Calculated properties

* hydrogenated amorphous silicon carbide (SiC:H) with 42% H (modelled as Si40C44H60), reaction Si-C + HBr → Si-Br + H-C of one molecule with one Si-C bond, at one 1.88 Å bond picked as typical, with the attacked Si bonded to 3 C and 1 Si, and the leaving C to 2 H and 2 Si at angles of 101°, 113° and 116° to the bond: r²SCAN+rVV10 (remark: barely checked against measurements; the glass is a bond-switching model; other bonds change too; probably about 0.2 eV too low, to judge by coupled cluster on molecules; a higher saddle may lie on the way) energy of the transition state with respect to the separated reactants (free molecule and glass) 2.13 eV, activation energy E_a from the lowest-energy pre-reaction state at the bond 0.48 eV
* N in place of one Ti atom 0.2 Å below the TiN(100) surface, N relaxes off the site: rev-vdW-DF2 (remark: metastable, as the impurity lies over 1 eV lower away from the site) distance from the nitrogen atom to its nearest titanium neighbor 2.15 angstrom
* ordered Hf0.5Zr0.5O2 (space group Pc), substitutional carbon on the oxygen site, O site, CN = 2 Hf + 2 Zr, ⟨d⟩ = 2.19 Å, M = 1 μB (q = +5) and 0 μB (q = +4): HSE (remark: it has rearranged away from the named sites; one charge is never the lowest (negative U); an unsure charge correction; a lower structure may be missing; such energies were too low in their lab check) E_em^vert (e⁻ capture, initial q = +5) 2.25 eV, vertical excitation energy from the defect level to the CBM, initial charge state +4 5.37 eV
* AlAs (space group F-43m), arsenic recoil atom, 144-atom simulation box at 0 K, one trajectory at recoil energy 18.8 eV, 4 bonded Al neighbours, knock-on along [0.32 -0.48 1] at 26° to the direction towards one of them, Al atom 2.2 Å forward along the recoil axis and 1.1 Å off it: r²SCAN (remark: not checked against measurements) highest potential energy of any trajectory frame, referenced to the ideal crystal 15.75 eV
* third intermediate in the aqueous cleavage of the Si-N bond of Si(NHSiH3)(NH2)2-NH2 (a cluster model of silicon nitride) by HF with HCl, 3 further explicit waters, etchant at 1 mol/L, its parts already together, associative path; at this point: adduct: ωB97M-V/SMD//B3LYP-D4 Wiberg bond index of the Si–N bond to the leaving group 0.86, IAO charge on the central Si atom 1.74 e, IAO atomic charge on the departing N atom -1.03 e, Wiberg bond index (WBI) for the new Si-O bond 0.69
* InP, substitutional rhodium on the indium site, net spin moment: 0 μB for charge +2, 1 μB for charge +1: DD-r²SCAN (remark: such values missed their lab check) luminescence band width at 0 K for capture of an electron by the defect with charge +2 0.14 eV
* the reaction SiCl2(CH3)2* → SiCl2CH3* + CH3* on Ni(111): r²SCAN+rVV10//rev-vdW-DF2 (remark: the same calculation in rev-vdW-DF2 missed its lab check; only an estimate, as no saddle converged; further bonds break past the saddle) reaction barrier measured from the adsorbed reactant 0.22 eV, E_TS relative to the gas-phase reactant -0.44 eV
* gas-phase reaction between SiH(CH3)3 and SiF2 yielding the insertion product CH3SiH(CH3)SiF2CH3: ωB97X-D3(BJ) entropy of reaction at 298 K and 1 bar -148.5 J/(mol K), zero-point vibrational energy contribution to the heat of reaction 6.9 kJ/mol
* aqueous cleavage of the Si-N bond of Si(SiH3)2(NH2)-NHSiH3 (a cluster model of silicon-rich nitride) by water (helped by H3PO4), microsolvated by 3 extra waters, 1 mol/L etchant, associative route: r²SCAN-D4/SMD//B3LYP-D4 (remark: this method missed its lab check; probably overstates the barrier, as another protonated group would leave first; ωB97M-V's Si-N barriers are far below those from measured etch rates) Gibbs free energy barrier at 25 °C (largest rise from the reactants or any preceding minimum) 39.2 kJ/mol, per-bond log10 TST rate (rate in s⁻¹) for 1 M etchant at T = 25 °C 5.9
* clean β-Si3N4(0001) surface, C atom (in C5MoO5; bonded to O and Mo; one of 3 alike) of reacted Mo(CO)6 (split into C5MoO5 (on N and Si) and CO (on N and Si)), θ = 0.67 nm⁻²: r²SCAN ΔSCF on r²SCAN+rVV10 geometries (remark: not checked against measurements; the surface is metastable, as it has a lower form; other products may be lower) core-level C 1s binding-energy shift relative to C bonded to O and Mo in gaseous hexacarbonylmolybdenum -1.36 eV, initial-state part of the C 1s shift (relative to C bonded to O and Mo in gaseous hexacarbonylmolybdenum) -0.14 eV, final-state (screening) part of the C 1s shift (relative to C bonded to O and Mo in gaseous hexacarbonylmolybdenum) -1.22 eV
* Al(CH3)2Cl* → Al(CH3)Cl* + CH3* step on a mixed Al/Ir-terminated IrAl(110) slab carrying 9.8 co-adsorbed F per nm², supercell area of 1.02 nm²: harmonic transition-state theory on r²SCAN+rVV10//rev-vdW-DF2 (remark: the same calculation in rev-vdW-DF2 missed its lab check on clean surfaces' barriers; the surface itself rearranges; the layer rearranges into a higher form than its reference, and a lower one may exist; an adsorbed state may be short-lived; it may split as it lands; the layer has a lower arrangement that the search missed; the barrier may be too high, as the path starts above the reactants' lowest state; the saddle has no imaginary mode on a rigid slab; the search may have missed a lower arrangement of the layer; may include a further rebuilding of the surface; an earlier saddle may be higher; may be too fast, as any rise to the separated fragments isn't counted; further bonds break past the saddle) base-10 logarithm of the forward reaction rate constant in s⁻¹ at 200 °C 7.9, base-10 logarithm of the forward reaction rate constant in s⁻¹ at 300 °C 8.8, base-10 logarithm of the forward reaction rate constant in s⁻¹ at 400 °C 9.4
* indium zinc oxide (amorphous, 1 In per 5 Zn), H atom (neighbours Zn at 1.65 Å (which has 3 O), In at 1.83 Å (4 O); nearest O at 2.35 and 2.53 Å) at an O vacancy holding two H (charge 0; as two H on metals; the missing O was bonded to 2 In and 2 Zn; nearest metals Zn at 2.1 Å, Zn at 2.1 Å, In at 2.2 Å, In at 2.8 Å and Zn at 3.2 Å): LAK on r²SCAN geometries (remark: such values missed their lab check, which had only other elements; a learned potential made the glass) ²H quadrupole coupling constant C_Q 0.072 MHz, quadrupolar asymmetry 0.39
* bare Ta(110) slab, C atom (in C2H5Al; bonded to 3 H and Al) of reacted AlMe3 (split into C2H5Al (on Ta), H (on Ta) and CH3 (on Ta)), θ = 0.81 nm⁻²: r²SCAN ΔSCF on r²SCAN+rVV10 geometries (remark: not checked against measurements; other products may be lower; a charge-transfer final state, so the main line may lie higher) C 1s CLS (reference: C bonded to 3 H and Al in TMAl gas, WF of the adsorbate-free surface added) -1.07 eV, final-state (screening) part of the C 1s shift (relative to C bonded to 3 H and Al in gaseous AlMe3, after adding the adsorbate-free surface's work function) -2.04 eV
* ferroelectric orthorhombic HfO2, complex of substitutional nitrogen on the oxygen site and substitutional silicon on the hafnium site, charge -1, at a 4-fold site of O, C1 symmetry, local vibrational mode: the 2nd highest of 3, mainly a stretch of O-Si: RPBE at r²SCAN's lattice (remark: its lab check passed, but had no case like this; the structure may be metastable in r2SCAN) harmonic vibrational frequency 818 cm⁻¹
* the gas-phase reaction RuCp2 + Si(NH2)(OSiH3)3 → Ru(NH2)Cp + Si(OSiH3)3(cyclo[CHCHCHCHCH]), second reactant: a molecular model of an amino group on oxide; surface modeled: silicon oxynitride: transition-state theory with Eckart tunneling on PBE0-D3(BJ)//ωB97X-D3(BJ) (remark: not checked against measurements; another of the model's groups binds in the highest saddle, which may lie too low) base-10 logarithm of the limiting high-pressure rate constant k_∞ in cm³ molecule⁻¹ s⁻¹ at 100 °C -54.6, base-10 logarithm of the limiting high-pressure rate constant k_∞ in cm³ molecule⁻¹ s⁻¹ at 200 °C -45.5, base-10 logarithm of the limiting high-pressure rate constant k_∞ in cm³ molecule⁻¹ s⁻¹ at 300 °C -40.5, base-10 logarithm of the limiting high-pressure rate constant k_∞ in cm³ molecule⁻¹ s⁻¹ at 400 °C -37.1
* GaN(10-10), with one F on each top Ga and one H on each top N, Cl atom (in Cl4Hf; bonded to Hf, and to Ga of the surface; accepting an H bond from N) of reacted HfCl4 (turned into Cl4FHf (with F from the slab, on F and Ga)), θ = 1.01 nm⁻²: HSE06 ΔSCF on r²SCAN+rVV10 geometries (remark: its lab check passed, but had no case like this; other products may be lower) Cl 2p3/2 core ionization energy (relative to the vacuum level of the surface with no adsorbate, calibrated using one experimental peak) 205.41 eV